DFT results

At the HISS level, an oxygen–hydrogen defect pair (O_i–H_i) in monoclinic hafnia in #14 (M_tot = 1 μ_B at q = +2, M_tot = 0 μ_B at q = +1, metastable state at q = +1) (remark: the pair isn't bound at some charges; one charge is only metastable; the host also self-traps holes; such values missed their lab check) shows a vertical photoionization energy for hole emission from charge state +2 of 3.06 eV.
According to DD-PBE0, an O vacancy in amorphous Sn-Zn oxide (Sn:Zn = 1:1) (mean over sites) (remark: a learned potential made the glass; not checked against measurements; some of its traps are shallow in r2SCAN, and may ionise in a larger cell) has an E_CBM - E(2+/0) of 0.36 eV, a depth of the ε(+2/0) transition level below the CBM, after any downhill hop at each charge of 0.11 eV and a +2/0 transition level below the conduction band, with both charges kept at one site of 0.51 eV.
According to r²SCAN+rVV10 with HSE06 band edges, copper at the cadmium position (CuCd) in Mg3CdTe4 in #215 (ordered alloy) (remark: spin-orbit coupling matters here, and is left out; less sure for a partly filled d or f shell; the host's gap may be too narrow; this method missed its lab check) has an E(+/0) - E_VBM of 0.26 eV, an E_CBM - E(+/0) of 2.49 eV, an E(0/-) - E_VBM of 0.89 eV and an E_CBM - E(0/-) of 1.86 eV.
At the rev-vdW-DF2 on r²SCAN+rVV10 geometries level, single Re atom on freestanding GaS monolayer with one S vacancy in the top S layer (remark: not checked against measurements; the top is a crossing of two electronic states; the highest hop lies on one face, not in the crossing; leaving the opening costs more) shows a through-sheet diffusion barrier from the deepest site of 5.87 eV.